Computed values

rev-vdW-DF2 run on clean RuAl(110) surface, ordered monolayer of the thiol C18H38S (R-SH → RS* + ½ H2, R = octadecyl), packing density 3.19 molecules/nm², 2 per supercell (remark: r2SCAN+rVV10's magnetism here may be an artefact) finished: number of gauche defects in the chains = 0 per cell, average number of bonds formed with the substrate = 2 per molecule, average adsorbate–substrate bond length d(S–Ru) = 2.34 Å
r2SCAN molecular dynamics run on β-Si3N4(0001) with 6.0 NH2 and 6.0 NH per nm², then modified (added HF: 0.7 per nm²), recoil ejection of SiF(NH2) from the surface, kick along the outward normal to the group SiF(NH2) as a whole, which has 2 Si-N bonds to the surface and whose Si lies 1.57 Å below the highest atom, 1.50 nm² cell at 0 K, one trajectory after a recoil of 13.35 eV (remark: may be off, as the trajectory didn't conserve energy well) finished: ejection angle from the surface normal as the SiF(NH)(NH2) clears the surface = 59 °, E_trans,∥(SiF(NH)(NH2)) on clearing the surface = 1.13 eV, rovibrational kinetic energy of SiF(NH)(NH2) as it clears the surface = 0.57 eV, kinetic energy Ek of the slab as the SiF(NH)(NH2) comes free of the surface = 2.32 eV, max. displacement in the slab as the SiF(NH)(NH2) group gets clear = 2.27 Å
rev-vdW-DF2 run on reaction Ni(acac)2* → Ni(acac)* + acac* on Ni/Si-terminated NiSi(111) precovered with 7.8 Ni per nm², 1.54 nm² cell, acac: acetylacetonate (remark: the surface itself rearranges; DFT didn't follow the whole path) finished: breaking Ni-O bond distance at the TS = 5.08 Å, rigid-slab imaginary frequency at the first-order saddle point, given as a positive number = 36 cm-1, total net Bader charge of the adsorbed species in the TS geometry = -1.38 e, ZPE correction to Ea,fwd = -0.08 eV
HSE06 on r2SCAN geometries run on amorphous ternary oxide containing gallium and zinc in a mole ratio of 2 to 1, O atom (bonded to 1 Ga and 3 Zn; 2.39 Å from the defect) at an O vacancy holding two H (charge 0; as two H on metals; the missing O was bonded to 2 Ga and 1 Zn; nearest metals Ga at 1.7 Å, Ga at 1.9 Å, Zn at 2.0 Å, Zn at 3.0 Å and Ga at 3.1 Å) (remark: such values missed their lab check; a learned potential made the glass) finished: ¹⁷O quadrupole coupling C_Q (eQV_zz/h) = 2.36 MHz